Crystal	Space group	System	Functional	Result
CuPd	P4/mmm, No. 123	in the unit cell of AuCu	TPSS	density of states within about 0.2 eV of the Fermi level 0.634 states/eV per atom; mean Fermi velocity 4.902 10⁵ m/s
CuNiRh	P3m1, No. 156	-	MVS	density of states within about 0.2 eV of the Fermi level 0.932 states/eV per atom; mean Fermi velocity 3.716 10⁵ m/s; spin polarisation near the Fermi level -60.63 %; largest spin moment on one atom 0.817 μB
AlHfNb	Imma, No. 74	-	GGA-PBEsol	density of states within about 0.2 eV of the Fermi level 0.917 states/eV per atom; shear modulus (Hill average) 61.46 GPa; Young's modulus (Hill average) 159.4 GPa; Poisson's ratio (Hill average) 0.297; longitudinal speed of sound in a polycrystal 4.880 km/s; transverse speed of sound in a polycrystal 2.622 km/s
InCuSc	P6₃/mmc, No. 194	-	r²SCAN	density of states within about 0.2 eV of the Fermi level 0.694 states/eV per atom
SnYLa₂N	P4/mmm, No. 123	-	HSE06	density of states within about 0.2 eV of the Fermi level 0.592 states/eV per atom
InCuNi	F4̄3m, No. 216	in the unit cell of NiAuIn	TM	density of states within about 0.2 eV of the Fermi level 0.562 states/eV per atom; mean Fermi velocity 6.750 10⁵ m/s; largest spin moment on one atom 0.000 μB
CuPdSr₂	R3m, No. 160	-2% (112̄0) biaxial strain	mBEEF	density of states within about 0.2 eV of the Fermi level 0.651 states/eV per atom; mean Fermi velocity 4.786 10⁵ m/s
SnScMg₂	P4/mmm, No. 123	at 2 GPa	HSE06	density of states within about 0.2 eV of the Fermi level 0.287 states/eV per atom; mean Fermi velocity 8.121 10⁵ m/s
Zn₂Nb	P6/mmm, No. 191	-	r2SCAN+rVV10	density of states within about 0.2 eV of the Fermi level 0.321 states/eV per atom; mean Fermi velocity 4.297 10⁵ m/s
IrSrGe₂	R3̄m, No. 166	+0.75% (0001) biaxial strain	HSE06	density of states within about 0.2 eV of the Fermi level 0.527 states/eV per atom; mean Fermi velocity 4.752 10⁵ m/s; energy relative to the unstrained cell 1.751 meV/atom; mean in-plane stress, positive in tension 1.555 GPa
GaLaSiN	P4/nmm, No. 129	-	HSE06	density of states within about 0.2 eV of the Fermi level 0.322 states/eV per atom
Hf₃S₂SeTe₃	R3, No. 146	-3% (0001) biaxial strain, out-of-plane dimension fixed	optB88-vdW	density of states within about 0.2 eV of the Fermi level 0.266 states/eV per atom
RhAl7	P4/mmm	-	HSEsol	density of states within about 0.2 eV of the Fermi level 0.273 states/eV per atom
NbRh5	Cmmm	-	LDA (VWN)	density of states within about 0.2 eV of the Fermi level 0.834 states/eV per atom
Hf₂C	P3̄1m, No. 162	-	r2SCAN+SOC	density of states within about 0.2 eV of the Fermi level 0.802 states/eV per atom
Ru4C2SSe	P-6m2	-	vdW-DF2	density of states within about 0.2 eV of the Fermi level 0.787 states/eV per atom
CuAu₂Pt	Cmmm, No. 65	-	r²SCAN	density of states within about 0.2 eV of the Fermi level 0.304 states/eV per atom; mean Fermi velocity 8.466 10⁵ m/s; Drude plasma energy (mean over directions) 6.738 eV; resistivity times mean free path, ρλ (mean over directions) 10.54 10⁻¹⁶ Ω m²
Ir₂Ru	I4/mmm, No. 139	in the unit cell of RuPt₂	MS0	density of states within about 0.2 eV of the Fermi level 0.826 states/eV per atom; mean Fermi velocity 6.536 10⁵ m/s
SnZnCa₂N	P4/mmm, No. 123	-	r²SCAN	density of states within about 0.2 eV of the Fermi level 0.316 states/eV per atom; Drude plasma energy (mean over directions) 3.419 eV; Drude plasma energy (in the basal plane) 2.058 eV; Drude plasma energy (along c) 5.157 eV; resistivity times mean free path, ρλ (mean over directions) 25.34 10⁻¹⁶ Ω m²; resistivity times mean free path, ρλ (in the basal plane) 43.95 10⁻¹⁶ Ω m²
InPd₅P	P4/mmm, No. 123	-	r²SCAN	density of states within about 0.2 eV of the Fermi level 0.152 states/eV per atom
Co₂SrB₂N	I4/mmm, No. 139	at 5 GPa	mBEEF	density of states within about 0.2 eV of the Fermi level 0.680 states/eV per atom
Al₃CuSc₃Si₂	P6̄2m, No. 189	-	r²SCAN	density of states within about 0.2 eV of the Fermi level 0.479 states/eV per atom
InCo₂Ge₂	P3̄m1, No. 164	-	GGA-PBEsol	density of states within about 0.2 eV of the Fermi level 0.350 states/eV per atom; shear modulus (Hill average) 46.83 GPa; Young's modulus (Hill average) 126.0 GPa; elastic constant C11 174.3 GPa; elastic constant C12 94.51 GPa; elastic constant C13 95.06 GPa
indium(I) selenide	P3̄m1, No. 164	-	PBEsol+SOC	density of states within about 0.2 eV of the Fermi level 0.308 states/eV per atom; mean Fermi velocity 8.367 10⁵ m/s